Compound; Space group; Functional; Net moment [μB/atom]
Li4Ba3Sb4; Immm; GGA-PBE; 0.0
LuRh2Sb; Fm-3m; r²SCAN; 0.0
BaAuSi; P63/mmc; r²SCAN; 0.0
GeClF3; R3m; r²SCAN; 0.0
CeMg8Ni; Immm; r²SCAN; 0.1
SrRuSbO6; P312; r²SCAN; 0.0
MgZn2P2; R3m; r²SCAN+rVV10; 0.0
KCeO2; R-3m; r²SCAN; 0.2
(SOF2)(CSF4); P1; r²SCAN+D4; 0.0
M'-LuTaO4; P2/c; r²SCAN+U; 0.0
CdTe; P6422; r²SCAN; 0.0
Li3Si; P2/m; GGA-PBE; 0.0
KCuPd2O4; P42/mmc; r²SCAN; 0.0
Sr2HgS3; C2/m; r²SCAN; 0.0
Ti2O; R3; r²SCAN; 0.0
NiReF6; R-3; r²SCAN+U; 0.1